Calculations on the reaction O-Ni(iPr-amd)* + H2 → O-NiH* + HiPr-amd (co-reactant's ligand exchange; following O-H* + Ni(iPr-amd)2 → O-Ni(iPr-amd)* + HiPr-amd; the grafted Ni is bonded to one O and one OH of the surface; iPr-amd = N,N'-diisopropylacetamidinato) on α-cristobalite SiO2(101) with 4.9 single silanols per nm² (1.63 nm² cell) with RPBE//r2SCAN+rVV10 (remark: not checked against measurements; the reference surface isn't in its lowest form; the reference surface relaxed to a lower form; the surface has already gained unpaired spins) yield a pre-reaction adsorption energy, negative when bound of 0.20 eV. With rev-vdW-DF2//r2SCAN+rVV10, we obtain for the reaction GeH3SiH3(g) → GeH3* + SiH3* (dissociative adsorption) at the two atoms of one dimer (bare Si and bare Si) on otherwise saturated H/Si(001)-(2×1) surface (lateral cell size 2.36 nm²) (remark: not checked against measurements) a reactant E<sub>ad</sub> (negative for exothermic adsorption) of -0.56 eV and a relative energy of the product (non-interacting reactants taken as zero) of -2.53 eV. With RPBE//r2SCAN+rVV10, we obtain for the ligand transfer F* + NbCl5 → Cl* + NbFCl4, which hands Cl to a top Al atom (originally bonded to 2 O and 2 F) on fluorinated α-Al<sub>2</sub>O<sub>3</sub>(0001) with 10.2 F/nm² (A = 1.37 nm² per surface cell) (remark: not checked against measurements; the starting site has a lower form) a binding energy of the reactant on the surface before reaction (negative if bound) of 0.08 eV, an overall reaction energy, separated reactants to separated products of -0.01 eV, a final-state energy before desorption, relative to the separated reactants of 0.35 eV and a product desorption energy of -0.36 eV. With HSE06-D3(BJ)//r2SCAN+rVV10, we obtain for the reaction AlMe2(OiPr) → AlMe(OiPr)* + Me* (dissociative adsorption) on bare Ge(100)-p(2×2), buckled-dimer reconstruction (lateral cell area of 1.28 nm²) (remark: not checked against measurements) a pre-reaction adsorption energy, negative when bound of -2.14 eV, an energy change on going from the separated reactants to the product of -2.18 eV and a reaction energy at the most stable site found, from separated reactants to product of -2.50 eV. With HSE06-D3(BJ)//r2SCAN+rVV10 with a CCSD(T) cluster correction, we obtain for the etch step (*N)2(*NH)SiBr + HF(g) → (*N)2(*NH)SiF + HBr(g) (HF replacing Br) on β-Si3N4(0001) with 6.0 NH2 and 6.0 NH per nm² (1.50 nm² cell) (remark: not checked against measurements) an initial-state adsorption energy E<sub>ad</sub> (negative for binding) of -0.75 eV. Calculations on the reaction O-H* + AlMe3 → O-AlMe2* + CH4 (first ligand exchange) on 4H-SiC(0001) with 1 ML OH (one per top Si) (lateral cell size 0.98 nm²) with HSE06-D3(BJ)//r2SCAN+rVV10 with a CCSD(T) cluster correction (remark: not checked against measurements; on the hexagonally stacked one of this polytype's two terraces) yield a reactant E<sub>ad</sub> (negative for exothermic adsorption) of -0.81 eV, an overall reaction energy ΔE (isolated reactants → isolated products) of -2.53 eV, a reaction energy ΔE from non-interacting reactants to adsorbed products, desorption not included of -2.69 eV and a desorption energy of the gas-phase product of 0.16 eV.